tetragonal Gd2 O2 Sb1 (I4/mmm, no. 139), in the unit cell of Gd2BiO2 | DFT-PBEsol | D(E) averaged from about 0.2 eV below to about 0.2 eV above E_F 0.150 states/eV per atom | spin polarisation near the Fermi level -7.67 % | maximum local spin moment 6.770 μ_B
tetragonal PtS, (001)-plane biaxial strain: -1% | GFN1-xTB (tight binding) (remark: doubtful: it relaxed to a cell whose proportions differ from the given one's by over 8%; without LO-TO splitting) | highest phonon wavenumber at q = 0 (without LO–TO splitting) 368 cm^-1
NbWV2O8 (P2/m), +0.75% uniaxial strain along [100] | MACE-MPA-0 (machine-learned potential) (remark: doubtful: it relaxed to a cell whose proportions differ from the given one's by over 8%) | volume per atom 11.6 Å^3/atom
trigonal C3 Ge3 Pb2 Si4 (P3m1, no. 156) | PET-OMAD-S (machine-learned potential) | volume per atom 18.2 Å^3/atom